Simulation summary

Task: estimate the rev-vdW-DF2//r2SCAN+rVV10 result for the reaction Zr* + 4 F* + 3 SiH4(g) → Zr vacancy + ZrH3F(g) + 3 SiH3F(g) at a top Zr atom (originally bonded to 6 F) on (-111)-oriented β-ZrF₄ surface (1.80 nm² cell) (remark: r2SCAN+rVV10 missed its lab check on which materials etch).
Answer: overall reaction energy per atom removed 5.72 eV

Q: What does ωB97M-V//r2SCAN+rVV10 give for the etch reaction CuCl(s) + en(g) → CuCl(en)(g) (en = ethylenediamine) of bulk CuCl (space group F-43m) (remark: only r2SCAN+rVV10 has a lab check's verdict)?
A: The overall reaction energy per atom removed is 0.42 eV.

Q: What does rev-vdW-DF2//r2SCAN+rVV10 give for the etch reaction CoCl2(s) + H2O(g) → CoCl(OH)(g) + HCl(g) of bulk CoCl2 (space group R-3m) (remark: only r2SCAN+rVV10 has a lab check's verdict)?
A: The overall reaction energy per atom removed is 2.62 eV.

Q: What does ωB97M-V//r2SCAN+rVV10 give for the reaction Zr* + 4 F* + 2 Hacac(g) → Zr vacancy + ZrF2(acac)2(g) + 2 HF(g) at a top Zr atom (originally bonded to 6 F; already out on the surface, 6.4 Å from its lattice site) on fluorinated monoclinic ZrO₂(-111) surface at a F coverage of 18.0 nm⁻² (in a rebuilt form of the surface, 1.33 nm² cell) (remark: r2SCAN+rVV10 missed its lab check on which materials etch; the last uptake includes an O atom's return to its site; the surface has many rebuilt forms, and lower ones may exist; the surface is metastable, as it has a lower form)?
A: The overall reaction energy per atom removed is 1.93 eV.

Q: What does r2SCAN+rVV10 give for the etch reaction YF3(s) + 2 CO(g) → YF3(CO)2(g) of bulk YF3 (space group Pnma)?
A: The overall reaction energy per atom removed is 3.80 eV.

Q: What does rev-vdW-DF2//r2SCAN+rVV10 give for the etch reaction LaCl3(s) + Hacnac(g) → LaCl2(acnac)(g) + HCl(g) (acnac = 4-iminopent-2-en-2-olate) of solid LaCl₃ (space group P63/m) (remark: only r2SCAN+rVV10 has a lab check's verdict)?
A: The overall reaction energy per atom removed is 2.94 eV.

Task: estimate the ωB97M-V//r2SCAN+rVV10 result for the etch reaction 1/2 La2O3(s) + 3 HCl(g) + 2 pyridine(g) → LaCl3(py)2(g) + 1.5 H2O(g) (py = pyridine) of solid La₂O₃ (space group P-3m1) (remark: only r2SCAN+rVV10 has a lab check's verdict).
Answer: overall reaction energy per atom removed -1.90 eV

Task: estimate the HSE06-D3(BJ)//r2SCAN+rVV10 result for the etch reaction SnF4(s) + 4 H2(g) → SnH4(g) + 4 HF(g) of solid SnF₄ (space group I4/mmm) (remark: only r2SCAN+rVV10 has a lab check's verdict).
Answer: overall reaction energy per atom removed 2.55 eV

Q: What does HSE06-D3(BJ)//r2SCAN+rVV10 give for the etch reaction LiF(s) + 2 PEt3(g) → LiF(PEt3)2(g) of solid LiF (space group Fm-3m) (remark: only r2SCAN+rVV10 has a lab check's verdict)?
A: The overall reaction energy per atom removed is 1.57 eV.

Q: What does ωB97M-V//r2SCAN+rVV10 give for the etch reaction CuBr(s) + Hhfac(g) → Cu(hfac)(g) + HBr(g) of solid CuBr (space group F-43m) (remark: only r2SCAN+rVV10 has a lab check's verdict)?
A: The overall reaction energy per atom removed is 2.65 eV.

Q: What does HSE06-D3(BJ)//r2SCAN+rVV10 give for the etch reaction ScF3(s) + CH3CN(g) → ScF3(CH3CN)(g) of solid ScF₃ (space group Pm-3m) (remark: only r2SCAN+rVV10 has a lab check's verdict)?
A: The overall reaction energy per atom removed is 2.43 eV.

Task: estimate the RPBE//r2SCAN+rVV10 result for the reaction Zr* + 4 F* + 4 SiI4(g) → Zr vacancy + ZrI4(g) + 4 SiFI3(g) at a top Zr atom (originally bonded to 6 F) on (-111)-oriented β-ZrF₄ surface (1.80 nm² cell) (remark: r2SCAN+rVV10 missed its lab check on which materials etch).
Answer: overall reaction energy per atom removed -0.01 eV

Q: What does HSE06-D3(BJ)//r2SCAN+rVV10 give for the reaction Ga* + 3 F* + 2 SiBr4(g) → Ga vacancy + GaFBr2(g) + 2 SiFBr3(g) at a top Ga atom (originally bonded to 6 F) on GaF₃(01-12) surface at a six-coordinate site (2.01 nm² cell) (remark: r2SCAN+rVV10 missed its lab check on which materials etch)?
A: The overall reaction energy per atom removed is 2.07 eV.

Q: What does RPBE//r2SCAN+rVV10 give for the etch reaction CdF2(s) + 2 NH3(g) → CdF2(NH3)2(g) of solid CdF₂ (space group Fm-3m) (remark: only r2SCAN+rVV10 has a lab check's verdict)?
A: The overall reaction energy per atom removed is 0.51 eV.

Q: What does rev-vdW-DF2//r2SCAN+rVV10 give for the reaction Hf* + 4 F* + C2H6(g) → Hf vacancy + HfF3(C2H5)(g) + HF(g) at a top Hf atom (originally bonded to 6 F) on HfOF₂ in amorphous form (1.39 nm² cell) (remark: r2SCAN+rVV10 missed its lab check on which materials etch; one site of one small amorphous model)?
A: The overall reaction energy per atom removed is 4.52 eV.

Q: What does rev-vdW-DF2//r2SCAN+rVV10 give for the etch reaction CaF2(s) + 2 CH3OH(g) → Ca(OCH3)2(g) + 2 HF(g) of solid CaF₂ (space group Fm-3m) (remark: only r2SCAN+rVV10 has a lab check's verdict)?
A: The overall reaction energy per atom removed is 5.42 eV.

Q: What does rev-vdW-DF2//r2SCAN+rVV10 give for the etch reaction MnCl2(s) + 2 HNMe2(g) → Mn(NMe2)2(g) + 2 HCl(g) of solid MnCl₂ (space group R-3m) (remark: only r2SCAN+rVV10 has a lab check's verdict)?
A: The overall reaction energy per atom removed is 4.28 eV.

Task: estimate the RPBE//r2SCAN+rVV10 result for the etch reaction CuCl2(s) + 2 iPrOH(g) → Cu(OiPr)2(g) + 2 HCl(g) of solid CuCl₂ (space group C2/m) (remark: only r2SCAN+rVV10 has a lab check's verdict).
Answer: overall reaction energy per atom removed 1.91 eV

Q: What does rev-vdW-DF2//r2SCAN+rVV10 give for the reaction Sn* + 4 F* + 4 HBr(g) → Sn vacancy + SnBr4(g) + 4 HF(g) at a top Sn atom (originally bonded to 5 O and 1 F) on fluorinated (110) face of rutile-phase SnO₂ carrying 9.3 fluorine atoms per square nanometer (1.29 nm² cell) (remark: r2SCAN+rVV10 missed its lab check on which materials etch; sensitive to the slab's thickness)?
A: The overall reaction energy per atom removed is 2.51 eV.

Q: What does HSE06-D3(BJ)//r2SCAN+rVV10 give for the reaction Y* + 3 F* + 2 HNMe2(g) → Y vacancy + YF(NMe2)2(g) + 2 HF(g) at a top Y atom (originally bonded to 3 O and 3 F) on fluorinated (111)-oriented slab of bixbyite Y₂O₃ with 3.1 × 10¹⁴ fluorine atoms per cm² (1.94 nm² cell) (remark: r2SCAN+rVV10 missed its lab check on which materials etch)?
A: The overall reaction energy per atom removed is 11.26 eV.

Task: estimate the ωB97M-V//r2SCAN+rVV10 result for the etch reaction HfF4(s) + NH3(g) → HfF3(NH2)(g) + HF(g) of bulk HfF4 (space group C2/c) (remark: only r2SCAN+rVV10 has a lab check's verdict).
Answer: overall reaction energy per atom removed 3.91 eV

Q: What does HSE06-D3(BJ)//r2SCAN+rVV10 give for the reaction La* + 3 F* + 2 Hacnac(g) → La vacancy + LaF(acnac)2(g) + 2 HF(g) (acnac = 4-iminopent-2-en-2-olate) at a top La atom (originally bonded to 9 F) on LaF₃(0001) facet (1.33 nm² cell) (remark: r2SCAN+rVV10 missed its lab check on which materials etch)?
A: The overall reaction energy per atom removed is 5.91 eV.

Task: estimate the rev-vdW-DF2//r2SCAN+rVV10 result for the reaction Al* + 3 F* + Hacnac(g) → Al vacancy + AlF2(acnac)(g) + HF(g) (acnac = 4-iminopent-2-en-2-olate) at a top Al atom (originally bonded to 6 F) on α-AlF₃(01-12) at the hexacoordinated surface site (1.92 nm² cell) (remark: r2SCAN+rVV10 missed its lab check on which materials etch).
Answer: overall reaction energy per atom removed 3.87 eV

Q: What does r2SCAN+rVV10 give for the reaction Pb* + 2 F* + HBr(g) → Pb vacancy + PbFBr(g) + HF(g) at a top Pb atom (originally bonded to 7 F) on (111)-oriented β-PbF₂ surface (1.35 nm² cell) (remark: this method missed its lab check on which materials etch; may include a rearrangement of the surface; the vacancy's form may be peculiar to r2SCAN+rVV10)?
A: The overall reaction energy per atom removed is 2.26 eV.

Task: estimate the HSE06-D3(BJ)//r2SCAN+rVV10 result for the reaction Ti* + 4 F* + 3 HI(g) → Ti vacancy + TiFI3(g) + 3 HF(g) at a top Ti atom (originally bonded to 4 O and 2 F) on fluorinated anatase TiO2(101), with 10.3 F per nm² (1.16 nm² cell) (remark: r2SCAN+rVV10 missed its lab check on which materials etch).
Answer: overall reaction energy per atom removed 4.28 eV

Task: estimate the HSE06-D3(BJ)//r2SCAN+rVV10 result for the etch reaction MgF2(s) + 2 CF3COOH(g) → Mg(CF3COO)2(g) + 2 HF(g) of solid MgF₂ (space group P42/mnm) (remark: only r2SCAN+rVV10 has a lab check's verdict).
Answer: overall reaction energy per atom removed 3.28 eV

Task: estimate the RPBE//r2SCAN+rVV10 result for the reaction Cr* + 3 F* + 2 SiCl4(g) → Cr vacancy + CrFCl2(g) + 2 SiFCl3(g) at a top Cr atom (originally bonded to 5 F) on CrF3(01-12) at its fivefold site (1.27 nm² cell) (remark: r2SCAN+rVV10 missed its lab check on which materials etch; includes a rearrangement of the surface).
Answer: overall reaction energy per atom removed 1.99 eV

Task: estimate the RPBE//r2SCAN+rVV10 result for the reaction Ca* + 2 HCl(g) + TMEDA(g) → Ca vacancy holding 2 H + CaCl2(TMEDA)(g) (TMEDA = tetramethylethylenediamine) at a top Ca atom (originally bonded to 5 O) on clean CaO(100) slab (1.37 nm² cell) (remark: not checked against measurements).
Answer: overall reaction energy per atom removed -1.76 eV

Task: estimate the rev-vdW-DF2//r2SCAN+rVV10 result for the etch reaction ZnF2(s) + N2H4(g) → ZnF2(N2H4)(g) of solid ZnF₂ (space group P42/mnm) (remark: only r2SCAN+rVV10 has a lab check's verdict).
Answer: overall reaction energy per atom removed 1.23 eV

Task: estimate the rev-vdW-DF2//r2SCAN+rVV10 result for the etch reaction W(s) + CO(g) → W(CO)(g) of bulk W (space group Im-3m) (remark: not checked against measurements).
Answer: overall reaction energy per atom removed 7.10 eV

Task: estimate the rev-vdW-DF2//r2SCAN+rVV10 result for the etch reaction ZnCl2(s) + 2 H2O(g) → Zn(OH)2(g) + 2 HCl(g) of solid ZnCl₂ (space group Pna21) (remark: only r2SCAN+rVV10 has a lab check's verdict).
Answer: overall reaction energy per atom removed 3.08 eV

Task: estimate the rev-vdW-DF2//r2SCAN+rVV10 result for the etch reaction MgCl2(s) + 2 CNCH3(g) → MgCl2(CNCH3)2(g) of bulk MgCl2 (space group R-3m) (remark: only r2SCAN+rVV10 has a lab check's verdict).
Answer: overall reaction energy per atom removed 0.63 eV